Calculated properties

* Nb_Zr substitutional defect in amorphous Cu<sub>50</sub>Zr<sub>50</sub>, mean across local environments, one per site: RPBE on r²SCAN geometries (remark: not checked against measurements; a learned potential made the glass; only 1 site gave a value; sites were chosen for an easy hop of the host's atom) binding energy to a neighbouring Zr vacancy (positive if they attract) -0.32 eV, barrier to hop into a neighbouring Zr vacancy 0.51 eV